DFT results

When the Si–O bond-breaking reaction of the HF2⁻ anion with the titanium silicate cluster Si(OH)3-OTi(OH)3 in water (plus 3 explicit H2O, etchant conc. 1 M, proceeding associatively) is calculated with r²SCAN-D4/SMD//B3LYP-D4 (remark: this method missed its lab check; the metal has fewer neighbors than in many solids, so may react far more easily than its film; the metal may hold too few waters; forms with a further bridge, which can be much lower, were left out), the free energy of activation ΔG_act (25 °C, max. rise from reactants or any prior minimum) is 48.7 kJ/mol and the log10 of the per-bond transition state theory rate in s⁻¹ at 25 °C in 1 M etchant is 4.3.

We ran ωB97M-V/C-PCM//B3LYP-D4 on Si-O scission by H3PO4(aq) in Si(OH)3-OAl(OH)2(H2O) (Al silicate cluster) (plus 3 explicit H2O, etchant conc. 1 M, proceeding associatively) (remark: this method missed its lab check; the metal has fewer neighbors than in many solids, so may react far more easily than its film; the metal may hold too few waters; forms with a further bridge, which can be much lower, were left out) and found that its free energy of activation ΔG_act (25 °C, max. rise from reactants or any prior minimum) is 55.4 kJ/mol and its log10 of the per-bond transition state theory rate in s⁻¹ at 25 °C in 1 M etchant is 3.1.

When the reaction in which H2O2 in water oxidizes the silicon–tin bond of the SiGeSn model cluster Si(OH)3-SnH3 (3 additional explicit water molecules, 1 M etchant, stepwise oxidation) is calculated with LC-ωPBE-D3(BJ)/SMD//B3LYP-D4 (remark: this method missed its lab check), the free energy of activation ΔG_act (25 °C, max. rise from reactants or any prior minimum) is 103.1 kJ/mol and the log10 of the per-bond transition state theory rate in s⁻¹ at 25 °C in 1 M etchant is -5.3.

We ran LC-ωPBE-D3(BJ)/SMD//B3LYP-D4 on the aqueous cleavage of the Ge-Te bond of GeH2(OH)-TeGeH3 (a cluster model of GeTe) by HBr (3 further explicit waters, etchant at 1 mol/L, its parts already together, direct path with no adduct) (remark: this method missed its lab check; the vibrations don't confirm a saddle) and found that its free energy of activation ΔG_act (25 °C, max. rise from reactants or any prior minimum) is 62.2 kJ/mol and its log10 k (Eyring, per bond, k in s⁻¹, 25 °C, 1 M preassociated etchant) is 1.9.

When acid attack by aqueous H3O⁺ on the silicon nitride model cluster Si(OH)3-NH2 with hydrolysis of its Si–N bond (6 added explicit waters, c(etchant) = 1 mol/L, associative path instead of the lowest path located) is calculated with r²SCAN-D4/SMD//B3LYP-D4 (remark: this method missed its lab check; ωB97M-V's Si-N barriers are far below those from measured etch rates), the free energy of activation ΔG_act (25 °C, max. rise from reactants or any prior minimum) is 29.1 kJ/mol.

We ran r²SCAN-D4/SMD//B3LYP-D4 on the reaction of the OH⁻ anion with Ga(OH)2(H2O)–SbH2 (model compound for GaSb) that cleaves the Ga–Sb linkage in water (microsolvated by 3 additional H2O, c(etchant) = 1 mol/L, bond hydrolysis) (remark: this method missed its lab check; the metal has fewer neighbors than in many solids, so may react far more easily than its film; the metal may hold too few waters; ωB97M-V's barriers on metals are below measured ones) and found that its free energy of activation ΔG_act (25 °C, max. rise from reactants or any prior minimum) is 75.3 kJ/mol and its log10 of the per-bond transition state theory rate in s⁻¹ at 25 °C in 1 M etchant is -0.4.

When the aqueous cleavage of the Si-N bond of Si(NH2)3-NHSi(NH2)3 (a cluster model of silicon nitride) by HF with H3O⁺ (3 further explicit waters, etchant at 1 mol/L, its parts already together, an alternative to the lowest path found, associative path) is calculated with LC-ωPBE-D3(BJ)/SMD//B3LYP-D4 (remark: this method missed its lab check; ωB97M-V's Si-N barriers are far below those from measured etch rates), the free energy of activation ΔG_act (25 °C, max. rise from reactants or any prior minimum) is 60.1 kJ/mol.

We ran ωB97M-V/C-PCM//B3LYP-D4 on the rupture of the Si–O bond of Si(OSiH3)2(NH2)-OSiH3 (a model cluster for silicon oxynitride) by a water molecule with the aid of H3PO4 in aqueous solution (plus 3 explicit H2O, etchant conc. 1 M, proceeding associatively) (remark: this method missed its lab check) and found that its free energy of activation ΔG_act (25 °C, max. rise from reactants or any prior minimum) is 39.5 kJ/mol and its log10 of the per-bond transition state theory rate in s⁻¹ at 25 °C in 1 M etchant is 5.9.

We ran ωB97M-V/SMD//B3LYP-D4 on acid-promoted hydrolysis of the Hf–N linkage in Hf(OH)3-NH2, a molecular model of surface-oxidised hafnium nitride, by H3O⁺ in the aqueous phase (microsolvated by 3 additional H2O, c(etchant) = 1 mol/L, bond hydrolysis) (remark: this method missed its lab check; the metal has fewer neighbors than in many solids, so may react far more easily than its film; the metal may hold too few waters; ωB97M-V's barriers on metals are below measured ones) and found that its free energy of activation ΔG_act (25 °C, max. rise from reactants or any prior minimum) is 52.4 kJ/mol and its log10 of the per-bond transition state theory rate in s⁻¹ at 25 °C in 1 M etchant is 3.6.

We ran LC-ωPBE-D3(BJ)/SMD//B3LYP-D4 on the aqueous cleavage of the Ge-Ge bond of GeH2(GeH3)-GeH3 (a cluster model of germanium) by HF with acetic acid (reactants plus 3 explicit H2O, preformed etchant complex conc. 1 M, direct non-adduct route) (remark: this method missed its lab check; ωB97M-V's barriers for Ge and SiGe are far above those from measured etch rates) and found that its free energy of activation ΔG_act (25 °C, max. rise from reactants or any prior minimum) is 165.7 kJ/mol and its log10 k (Eyring, per bond, k in s⁻¹, 25 °C, 1 M preassociated etchant) is -16.2.

When the aqueous cleavage of the Si-O bond of Si(CH3)-O at a corner of the cage Si4O6, whose other corners bear H (a cluster model of a low-k organosilicate) by OH⁻ (plus 3 explicit H2O, etchant conc. 1 M, proceeding associatively) is calculated with r²SCAN-D4/SMD//B3LYP-D4 (remark: this method missed its lab check), the free energy of activation ΔG_act (25 °C, max. rise from reactants or any prior minimum) is 47.9 kJ/mol and the log10 of the per-bond transition state theory rate in s⁻¹ at 25 °C in 1 M etchant is 4.4.

We ran ωB97M-V/C-PCM//B3LYP-D4 on Ge–O scission by OH⁻(aq) in the GeF3-OSiH3 cluster representing the oxide of SiGe (plus 3 explicit H2O, etchant conc. 1 M, proceeding associatively) (remark: this method missed its lab check; rough, as its top isn't a saddle) and found that its free energy of activation ΔG_act (25 °C, max. rise from reactants or any prior minimum) is 45.5 kJ/mol and its log10 of the per-bond transition state theory rate in s⁻¹ at 25 °C in 1 M etchant is 4.8.

When the aqueous cleavage of the Si-Si bond of Si(SiH3)2(OH)-SiH3 (a cluster model of silicon) by OH⁻ (3 further explicit waters, etchant at 1 mol/L, associative path) is calculated with LC-ωPBE-D3(BJ)/SMD//B3LYP-D4 (remark: this method missed its lab check), the free energy of activation ΔG_act (25 °C, max. rise from reactants or any prior minimum) is 59.7 kJ/mol and the log10 of the per-bond transition state theory rate in s⁻¹ at 25 °C in 1 M etchant is 2.3.

We ran ωB97M-V/SMD//B3LYP-D4 on the aqueous cleavage of the Si-N bond of Si(NHSiH3)3-NH2 (a cluster model of silicon nitride) by HF2⁻ with NH4⁺ (3 further explicit waters, etchant at 1 mol/L, its parts already together, associative path) (remark: this method missed its lab check; ωB97M-V's Si-N barriers are far below those from measured etch rates) and found that its free energy of activation ΔG_act (25 °C, max. rise from reactants or any prior minimum) is 31.2 kJ/mol and its log10 k (Eyring, per bond, k in s⁻¹, 25 °C, 1 M preassociated etchant) is 7.3.

We ran r²SCAN-D4/SMD//B3LYP-D4 on the aqueous oxidation of the Ge-Ge bond of GeH2(GeH3)-GeH3 (a cluster model of germanium) by H2SO5 (3 further explicit waters, etchant at 1 mol/L, its parts already together, one-step oxidation) (remark: this method missed its lab check; B3LYP-D4 and ωB97M-V disagree, so the saddle may be misplaced; ωB97M-V's barriers for Ge and SiGe are far above those from measured etch rates) and found that its free energy of activation ΔG_act (25 °C, max. rise from reactants or any prior minimum) is 85.5 kJ/mol and its log10 k (Eyring, per bond, k in s⁻¹, 25 °C, 1 M preassociated etchant) is -2.2.

We ran r²SCAN-D4/SMD//B3LYP-D4 on the cleavage of the Si–N bond in the silicon nitride model cluster Si(NH2)2F-NHSiH3 by aqueous HF2⁻ in the presence of NH4⁺ (extra explicit H2O: 3, etchant: 1 mol/L, preassociated, mechanism: associative, path: alternative to lowest found) (remark: this method missed its lab check; ωB97M-V's Si-N barriers are far below those from measured etch rates) and found that its free energy of activation ΔG_act (25 °C, max. rise from reactants or any prior minimum) is 37.5 kJ/mol.

We ran LC-ωPBE-D3(BJ)/SMD//B3LYP-D4 on the aqueous oxidation of the Si-Si bond of SiF-Si across the dimer of a nine-atom cage cut from Si(100) and capped with H (a cluster model of silicon) by HO2⁻ (3 additional explicit water molecules, 1 M etchant, stepwise oxidation) (remark: this method missed its lab check) and found that its overall free-energy barrier ΔG‡ (25 °C, largest climb from the reactants or any earlier minimum, even an off-pathway one) is 70.3 kJ/mol and its log10 of the per-bond transition state theory rate in s⁻¹ at 25 °C in 1 M etchant is 0.5.

When the aqueous oxidation of the Si-Si bond of SiH2(OH)-SiH2CH3 (a cluster model of carbon-doped silicon) by HO2⁻ (3 additional explicit water molecules, 1 M etchant, stepwise oxidation) is calculated with r²SCAN-D4/SMD//B3LYP-D4 (remark: this method missed its lab check), the free energy of activation ΔG_act (25 °C, max. rise from reactants or any prior minimum) is 34.8 kJ/mol and the log10 of the per-bond transition state theory rate in s⁻¹ at 25 °C in 1 M etchant is 6.7.

When the aqueous cleavage of the Si-Si bond of Si(SiH3)F2-SiH3 (a cluster model of silicon) by HF with HCl (3 further explicit waters, etchant at 1 mol/L, its parts already together, associative path) is calculated with r²SCAN-D4/SMD//B3LYP-D4 (remark: this method missed its lab check), the free energy of activation ΔG_act (25 °C, max. rise from reactants or any prior minimum) is 104.4 kJ/mol and the log10 k (Eyring, per bond, k in s⁻¹, 25 °C, 1 M preassociated etchant) is -5.5.

When the aqueous cleavage of the Si-Sb bond of SiH2(OH)-SbH2 (a cluster model of antimony-doped silicon) by HF (plus 3 explicit H2O, etchant conc. 1 M, proceeding associatively) is calculated with LC-ωPBE-D3(BJ)/SMD//B3LYP-D4 (remark: this method missed its lab check), the free energy of activation ΔG_act (25 °C, max. rise from reactants or any prior minimum) is 55.1 kJ/mol and the log10 of the per-bond transition state theory rate in s⁻¹ at 25 °C in 1 M etchant is 3.1.

We ran DLPNO-CCSD(T)/CBS//B3LYP-D4 plus ωB97M-V/SMD solvation on H3O⁺-mediated Si–O bond hydrolysis in Si(OSiH3)2(OH)–OSiH3 (SiO2 cluster model) in aqueous solution (plus 3 explicit H2O, etchant conc. 1 M, proceeding associatively) (remark: this method missed its lab check; probably too high, as the hydronium must stay beside the bond) and found that its free energy of activation ΔG_act (25 °C, max. rise from reactants or any prior minimum) is 97.1 kJ/mol and its log10 of the per-bond transition state theory rate in s⁻¹ at 25 °C in 1 M etchant is -4.2.

We ran ωB97M-V/C-PCM//B3LYP-D4 on the wet-etch step in which aqueous OH⁻ cleaves Si(OH)3-F at the Si-F bond (plus 3 explicit H2O, etchant conc. 1 M, proceeding associatively) (remark: this method missed its lab check) and found that its free energy of activation ΔG_act (25 °C, max. rise from reactants or any prior minimum) is 47.2 kJ/mol and its log10 of the per-bond transition state theory rate in s⁻¹ at 25 °C in 1 M etchant is 4.5.

We ran ωB97M-V/C-PCM//B3LYP-D4 on the aqueous oxidation of the Si-Si bond of Si(SiH3)2(OH)-SiH3 (a cluster model of silicon) by H2O2 with H3O⁺ (3 further explicit waters, etchant at 1 mol/L, its parts already together, one-step oxidation) (remark: this method missed its lab check) and found that its free energy of activation ΔG_act (25 °C, max. rise from reactants or any prior minimum) is 112.1 kJ/mol and its log10 k (Eyring, per bond, k in s⁻¹, 25 °C, 1 M preassociated etchant) is -6.8.

We ran DLPNO-CCSD(T)/CBS//B3LYP-D4 plus ωB97M-V/SMD solvation on Si–Si bond rupture in aqueous medium with F⁻ as the etching species (silicon represented by the cluster SiH2(OH)–SiH2OH) (3 added explicit waters, c(etchant) = 1 mol/L, associative path instead of the lowest path located) (remark: this method missed its lab check) and found that its free energy of activation ΔG_act (25 °C, max. rise from reactants or any prior minimum) is 72.7 kJ/mol.